Calculated properties

[r²SCAN+rVV10] a 4-atom Ir cluster on bare monoclinic HfO2(-111), lowest form found, unreacted with the surface (remark: this method missed its lab check): energy per atom relative to the bulk metal = 2.66 eV, binding energy per atom against free atoms (positive if bound) = 4.92 eV
[r²SCAN+rVV10] 3-atom Rh cluster on the β-Si3N4(10-10) surface terminated by 4.5 NH2 and 4.5 NH per nm², most stable cluster geometry obtained, surface reaction not included (remark: this method missed its lab check; may include a change of the surface itself; the flat form isn't level): energy per atom relative to the bulk metal = 2.85 eV, binding energy per atom against free atoms (positive if bound) = 2.94 eV
[DFT (PBEsol)] a 2-atom Ru cluster on Si(111), with one CH3 on each top Si atom, lowest form found, unreacted with the surface (remark: the same calculation in r2SCAN+rVV10 missed its lab check; a much lower form may have been missed; rests on an intact structure that is metastable against reacting with the surface; the flat form isn't level): energy per atom relative to the bulk metal = 5.35 eV, binding energy per atom against free atoms (positive if bound) = 2.42 eV
[rev-vdW-DF2] a 6-atom Mo cluster on a free monolayer of MoS2, with one top S in 16 missing, lowest form found, unreacted with the surface (remark: the same calculation in r2SCAN+rVV10 missed its lab check): energy per atom relative to the bulk metal = 2.08 eV, binding energy per atom against free atoms (positive if bound) = 4.68 eV
[r²SCAN+rVV10] Rh_6 on the α-cristobalite SiO2(101) surface, surface F concentration 4.9 nm⁻², most stable cluster geometry obtained, surface reaction not included (remark: this method missed its lab check): energy per atom relative to the bulk metal = 2.70 eV, binding energy per atom against free atoms (positive if bound) = 3.09 eV
[rev-vdW-DF2] supported Mo_2 cluster on a (2×1)-reconstructed Si0.5Ge0.5(100) slab with fully H-capped dimers (one H on each of the two atoms), best structure found, including reacted configurations (remark: the same calculation in r2SCAN+rVV10 missed its lab check; it reacts with the surface, and a lower structure may well be missing): energy per atom relative to the bulk metal = 2.33 eV, binding energy per atom against free atoms (positive if bound) = 4.43 eV
[r²SCAN+rVV10] a 4-atom Co cluster on bare RuO2(110), lowest form found, unreacted with the surface (remark: this method missed its lab check; the slab's magnetism may be an artefact; the reference is hcp Co, though this method puts fcc lower): energy per atom relative to the bulk metal = 0.79 eV
[r²SCAN+rVV10] a 2-atom Cu cluster on Ge(100)-(2×1), with one H on each dimer atom, lowest form found, unreacted with the surface (remark: this method missed its lab check; rests on an intact structure that is metastable against reacting with the surface): energy per atom relative to the bulk metal = 1.72 eV, binding energy per atom against free atoms (positive if bound) = 2.42 eV
[r²SCAN+rVV10] Pd_6 on clean Ti-terminated TiN(111), most stable cluster geometry obtained, surface reaction not included (remark: this method missed its lab check; a larger cell may hold a lower, longer shape; the slab's magnetism may be an artefact; this method wrongly makes the bulk metal magnetic): energy per atom relative to the bulk metal = -0.81 eV
[r²SCAN+rVV10] Co_4 cluster adsorbed on Pt(111), most stable cluster geometry obtained, surface reaction not included (remark: this method missed its lab check; the program warned about an electronic state; the reference is hcp Co, though this method puts fcc lower): energy per atom relative to the bulk metal = 0.54 eV
[RPBE] 2-atom Ir cluster on the bare IrO2(110) surface, most stable cluster geometry obtained, surface reaction not included (remark: the same calculation in r2SCAN+rVV10 missed its lab check; the thin slab distorts): energy per atom relative to the bulk metal = 2.10 eV, binding energy per atom against free atoms (positive if bound) = 4.42 eV
[r²SCAN+rVV10] 2-atom Co cluster on Ru(0001), with a full layer of H in fcc hollows, best structure found, including reacted configurations (remark: this method missed its lab check; it reacts with the surface, and a lower structure may well be missing; the reference is hcp Co, though this method puts fcc lower): energy per atom relative to the bulk metal = 1.08 eV
[r²SCAN+rVV10] Pd4 cluster adsorbed on clean alpha-Al2O3(0001), most stable cluster geometry obtained, surface reaction not included (remark: this method missed its lab check; this method wrongly makes the bulk metal magnetic; the flat form isn't level): energy per atom relative to the bulk metal = 1.65 eV
[rev-vdW-DF2] 3-atom Cu cluster on the bare InP(110) surface, most stable cluster geometry obtained, surface reaction not included (remark: the same calculation in r2SCAN+rVV10 missed its lab check; may include a change of the surface itself; an atom lies within the surface; rests on an intact structure that is metastable against reacting with the surface; a cluster reacted with the surface in this method; the flat form isn't level): energy per atom relative to the bulk metal = 0.83 eV, binding energy per atom against free atoms (positive if bound) = 2.77 eV
[RPBE] Pd_2 cluster adsorbed on Cu(100), most stable cluster geometry obtained, surface reaction not included (remark: the same calculation in r2SCAN+rVV10 missed its lab check; this method wrongly makes the bulk metal magnetic): energy per atom relative to the bulk metal = 0.14 eV
[r²SCAN+rVV10] cluster of 5 Co atoms on a WS2 monolayer, most stable cluster geometry obtained, surface reaction not included (remark: this method missed its lab check; the reference is hcp Co, though this method puts fcc lower): energy per atom relative to the bulk metal = 2.11 eV
[r²SCAN+rVV10] Co_3 cluster on a 1T-SnS2 monolayer, best structure found, including reacted configurations (remark: this method missed its lab check; an atom lies within the surface; it reacts with the surface, and a lower structure may well be missing; its magnetic state differs between methods; the reference is hcp Co, though this method puts fcc lower): energy per atom relative to the bulk metal = 0.57 eV
[rev-vdW-DF2] a 6-atom Ru cluster on bare monoclinic ZrO2(-111), lowest form found, unreacted with the surface (remark: the same calculation in r2SCAN+rVV10 missed its lab check): energy per atom relative to the bulk metal = 2.27 eV, binding energy per atom against free atoms (positive if bound) = 4.89 eV, energy to split into adsorbed clusters of 4 and 2 atoms = 3.86 eV, energy to split into adsorbed clusters of 3 and 3 atoms = 4.22 eV
[RPBE] a 6-atom Pd cluster on Mo(110), lowest form found, unreacted with the surface (remark: the same calculation in r2SCAN+rVV10 missed its lab check; this method wrongly makes the bulk metal magnetic): energy per atom relative to the bulk metal = -0.74 eV
[RPBE] Pd_3 cluster adsorbed on Ta(110), most stable cluster geometry obtained, surface reaction not included (remark: the same calculation in r2SCAN+rVV10 missed its lab check; this method wrongly makes the bulk metal magnetic): energy per atom relative to the bulk metal = -1.26 eV
[r²SCAN+rVV10] Pd_4 cluster adsorbed on Co(0001), most stable cluster geometry obtained, surface reaction not included (remark: this method missed its lab check; this method wrongly makes the bulk metal magnetic): energy per atom relative to the bulk metal = 0.26 eV
[r²SCAN+rVV10] Co_2 cluster adsorbed on Ir(111), most stable cluster geometry obtained, surface reaction not included (remark: this method missed its lab check; the reference is hcp Co, though this method puts fcc lower): energy per atom relative to the bulk metal = 0.77 eV
[r²SCAN+rVV10] 2-atom Co cluster on θ-TaN(0001) with a full layer of NH in the sites of the next N, most stable cluster geometry obtained, surface reaction not included (remark: this method missed its lab check; rests on an intact structure that is metastable against reacting with the surface; the program warned about an electronic state; the slab's magnetism may be an artefact; an idealized termination; the reference is hcp Co, though this method puts fcc lower): energy per atom relative to the bulk metal = 2.32 eV
[DFT (PBEsol)] W_6 cluster on a 1T-PtSe2 monolayer, most stable cluster geometry obtained, surface reaction not included (remark: the same calculation in r2SCAN+rVV10 missed its lab check; a larger cell may hold a lower, longer shape; rests on an intact structure that is metastable against reacting with the surface): energy per atom relative to the bulk metal = 2.89 eV, binding energy per atom against free atoms (positive if bound) = 6.25 eV, energy to split into adsorbed clusters of 4 and 2 atoms = 6.44 eV